First-principles data

Within r2SCAN ΔSCF on r2SCAN+rVV10 geometries, an F atom (bonded to Cl) of intact adsorbed ClF3 on pristine monoclinic ZrO2(-111) (adsorbed at an areal density of 0.75/nm²) (remark: not checked against measurements; at best metastable, as a reacted form is lower; less sure, as electrons probably drifted into a level that the hole pulls down) is found to have a F 1s XPS chemical shift with respect to the F atom of gas-phase ClF3 that is bound to Cl and lies 1.61 Å from its non-hydrogen neighbour of -5.50 eV and a final-state (screening) part of the F 1s shift (relative to F bonded to Cl in gaseous ClF3, 1.61 Å from its heavy neighbour) of -2.59 eV. An F atom (in C4F4; bonded to C, and to Hf of the surface) of reacted hexafluorobutadiene (split into C4F4 (on Hf and O) and 2 × F (on Hf)) on bare monoclinic HfO2(001) (coverage 0.95 per nm²) was studied in r2SCAN ΔSCF on r2SCAN+rVV10 geometries (remark: not checked against measurements; the surface is metastable, as it has a lower form; other products may be lower), where its core-level F 1s binding-energy shift relative to F bonded to C in gaseous C4F6, F-C 1.31 Å equals -3.19 eV, its initial-state part of the F 1s shift (relative to F bonded to C in gaseous C4F6, F-C 1.31 Å) equals -0.91 eV and its final-state (screening) part of the F 1s shift (relative to F bonded to C in gaseous C4F6, F-C 1.31 Å) equals -2.28 eV.